Computed values

an isolated slab with 2 metal-atom layers built from bulk ferroelectric Pca21 HfO2 in the (001) orientation (polar axis c, 1×2 cell, with 1 × (O²⁻ added on the positive face and O²⁻ taken off on the negative face) per 52 Å² cell, faces named by its polarization as cut) was studied in LDA on r2SCAN+rVV10 geometries (remark: not checked against measurements), where its parent bulk phase energy with the monoclinic (P21/c) bulk set to zero equals 48.6 meV per cation.

an isolated slab with 8 metal-atom layers built from bulk ferroelectric Pca21 ZrO2 in the (011) orientation (polar axis c, with 1 HF taken up on each face per 38 Å² cell) was studied in r2SCAN on r2SCAN+rVV10 geometries (remark: not checked against measurements), where its parent bulk phase energy with the monoclinic (P21/c) bulk set to zero equals 50.0 meV per cation.

a free-standing (110) film of 6 cation layers cut from tetragonal (P42/nmc) Hf0.5Zr0.5O2 (indexed on a 3.6 × 3.6 × 5.2 Å cell, Hf and Zr in alternate planes, with 1 × (O replaced by 2 F) on each face per 26 Å² cell) was studied in PBEsol on r2SCAN+rVV10 geometries (remark: not checked against measurements), where its parent bulk phase energy with the monoclinic (P21/c) bulk set to zero equals 106.6 meV per cation.